Simulation summary

formula; space group; case; method; remark; ΔE_sub [eV]
orthorhombic Nb₂Tl₅S₄Cl₉; Immm; substitutional lead on the thallium site (Pb_Tl) (6-fold site), 1-in-10 replacement; r2SCAN+rVV10; -; 0.88
hexagonal PuNi₅; P6/mmm; substitutional gold on the nickel site (Au_Ni) (6-fold site), 1-in-30 replacement; r2SCAN; doubtful; 0.15
monoclinic Ba₂GeSe₄; P2₁/m; substitutional tellurium on the selenium site (Te_Se) (site 2 of 3), 1-in-16 replacement; LDA; doubtful: it includes the strain energy of another functional's geometry; 0.56
trigonal NbW₃Se₅Te₃; P3m1; substitutional phosphorus on the selenium site (P_Se) (site 3 of 5), 1-in-15 replacement; PET-OMAD-S (machine-learned potential); doubtful: it includes the strain energy of another functional's geometry; 0.86
tetragonal CoPt₂Ni₂; I4mm; substitutional lead on the platinum site (Pb_Pt) (next to 4 Co, 4 Ni and 4 Pt), 1-in-10 replacement; SOGGA11; doubtful: it includes the strain energy of another functional's geometry; 0.83
hexagonal SrMgZn; P6̄m2; substitutional cadmium on the zinc site (Cd_Zn), 1-in-12 replacement; MS1; doubtful: it includes the strain energy of another functional's geometry; -0.41
D024 TiPt3; P63/mmc; Si substituting for Pt (site 2 of 2), 1 in 24; LAK; doubtful: it includes the strain energy of another functional's geometry; 0.70
tetragonal YSi₃; I4/mmm; substitutional arsenic on the silicon site (As_Si) (site 2 of 2), 1-in-24 replacement; r2SCAN; -; -0.06
langasite-type Ca₃Al₃Si₂NbO₁₄; -; substitutional mercury on the aluminum site (Hg_Al), 1-in-6 replacement; r2SCAN+rVV10; -; 9.73
tetragonal tantalum mononitride (TaN); I4₁md; substitutional oxygen on the nitrogen site (O_N), 1-in-18 replacement; HSE06; doubtful: it includes the strain energy of another functional's geometry; 0.26
trigonal WSi₂C₃; P3m1; substitutional nitrogen on the carbon site (N_C) (next to 4 Si), 1-in-12 replacement; PBEsol; -; -1.70
hexagonal GST-147; -; substitutional tungsten on the antimony site (W_Sb) (site 2 of 2), 1-in-16 replacement; LDA; doubtful: it includes the strain energy of another functional's geometry; 2.15
L12 TaCo₃; Pm3̄m; substitutional antimony on the cobalt site (Sb_Co), 1-in-24 replacement; LDA; doubtful: it includes the strain energy of another functional's geometry; 1.31
monoclinic Pb₄Cd₂SnTe₇; Cm; substitutional silver on the lead site (Ag_Pb) (site 2 of 4), 1-in-12 replacement; HSE06; -; 1.13
monoclinic InAl₃N₂P₂; Pm; substitutional silicon on the indium site (Si_In), 1-in-4 replacement; r2SCAN; -; -0.25
trigonal Mg₃Y₃AgCuZn; P3; substitutional indium on the zinc site (In_Zn), 1-in-6 replacement; PBEsol; -; -0.42
hexagonal NbAu₂; P6/mmm; substitutional silver on the niobium site (Ag_Nb), 1-in-9 replacement; r2SCAN+SOC; doubtful; 1.31
Ca3Pt4Zn7; P-1; Al substituting for Zn (next to 3 Pt and 5 Zn), 1 in 14; r2SCAN+SOC; doubtful: it includes the strain energy of another functional's geometry; -0.54
cubic MgZrRhZn; F4̄3m; substitutional cadmium on the magnesium site (Cd_Mg), 1-in-8 replacement; r2SCAN; -; 0.46
orthorhombic barium triselenide (BaSe₃); P2₁2₁2; substitutional phosphorus on the selenium site (P_Se) (site 2 of 3), 1-in-24 replacement; PBEsol; -; 1.56
rhombohedral Sr₂Ir₃Rh; R3̄m; substitutional sodium on the strontium site (Na_Sr), 1-in-8 replacement; LDA; doubtful: it includes the strain energy of another functional's geometry; 1.63
monoclinic AlB₅N₆; C2; substitutional indium on the boron site (In_B) (site 2 of 3), 1-in-20 replacement; SOGGA; doubtful: it includes the strain energy of another functional's geometry; 5.88
monoclinic CaGa₄O₇; C2/c; substitutional carbon on the gallium site (C_Ga) (site 2 of 2), 1-in-8 replacement; HSE06; -; 4.42
rhombohedral SrB₂MnO₆; R3̄; substitutional sulfur on the oxygen site (S_O), 1-in-24 replacement; r2SCAN; -; 3.85